Simulation summary

- Au8Ag (1 1 0) (I4/mmm), 12.2 Å thick film: EAM (force field) specific surface energy 1.1 J m⁻²
- Ag2CdSiSe2Te2 (Fmm2), (110) surface, 15.1 Å film: DFT-LDA (remark: doubtful: it includes the strain energy of another functional's geometry) specific surface energy 0.5 J m⁻²
- Sc2HfP2 (1 0 1) (P4/mbm), 12.7 Å thick film: r²SCAN specific surface energy 1.9 J m⁻²
- FeNi5Ga2 (1 0 0) (I4/mmm), 9.2 Å thick film: r²SCAN specific surface energy 1.9 J m⁻²
- Co2PdNi (I-4m2), (100) surface, 5.4 Å film: HSE (remark: doubtful: it includes the strain energy of another functional's geometry) specific surface energy 1.4 J m⁻²
- VPd2 (Immm), (100) surface, 6.7 Å film: r²SCAN (remark: doubtful: it includes the strain energy of another functional's geometry) specific surface energy 2.0 J m⁻²
- MoNiCu2 (1 1 0) (P4mm), 5.5 Å thick film: DFT-LDA (remark: doubtful: it includes the strain energy of another functional's geometry) specific surface energy 2.6 J m⁻²
- Ni3Cu2Ga (1 0 0) (Cmmm), 3.7 Å thick film: MACE-MPA-0 (machine-learned potential) specific surface energy 1.7 J m⁻²
- Zr5Se4 (0 0 1) (I4/m), 7.2 Å thick film: r²SCAN specific surface energy 1.3 J m⁻²
- Ni2AuSn4 (R-3m), (10-11) surface, 7.2 Å film: r2SCAN+rVV10 specific surface energy 1.0 J m⁻²
- CaTi2WO8 (C2/m), (010) surface, 9.6 Å film: GGA-PBEsol specific surface energy 0.9 J m⁻²
- Sc2SbS (11-20) (R3m), 5.6 Å thick film: GGA-PBEsol specific surface energy 1.1 J m⁻²
- LiLa2O3H (0 1 0) (Immm), 3.7 Å thick film: MACE-MPA-0 (machine-learned potential) specific surface energy 0.8 J m⁻²
- Ca2Cu4SiGe (10-10) (P-3m1), 3.5 Å thick film: PET-OMAD-S (machine-learned potential) specific surface energy 1.4 J m⁻²
- Ti3TaNb2Ru6 (10-10) (P-3m1), 7.6 Å thick film: SevenNet-l3i5 (machine-learned potential) specific surface energy 1.6 J m⁻²
- Y8Zn2In (1 1 0) (C2/m), 4.8 Å thick film: PET-OMAD-S (machine-learned potential) specific surface energy 1.0 J m⁻²
- CaPtGa2 (0 1 0) (Cmcm), 5.0 Å thick film: r2SCAN+SOC specific surface energy 1.0 J m⁻²
- Ti3C2N (0 1 0) (Immm), 6.4 Å thick film: GGA-PBEsol specific surface energy 1.7 J m⁻²
- Co2Ni3Cu (P-3m1), (0001) surface, 6.1 Å film: MACE-MPA-0 (machine-learned potential) specific surface energy 1.7 J m⁻²
- YTe2 (1 0 0) (P4/nmm), 11.0 Å thick film: GGA-PBEsol specific surface energy 0.5 J m⁻²
- Fr2HgF2Cl2 (1 0 0) (I4/mmm), 5.0 Å thick film: HSE specific surface energy 0.1 J m⁻²
- Rb2TeSe2 (1 1 0) (Cmc2_1), 6.3 Å thick film: GGA-PBEsol specific surface energy 0.2 J m⁻²
- PdNiIn2 (1 1 0) (Fm-3m), 9.0 Å thick film: HSE (remark: doubtful: it includes the strain energy of another functional's geometry) specific surface energy 0.9 J m⁻²
- Mg5Zn4Al4 (1 0 1) (I4/m), 7.6 Å thick film: DFT-LDA (remark: doubtful: it includes the strain energy of another functional's geometry) specific surface energy 1.0 J m⁻²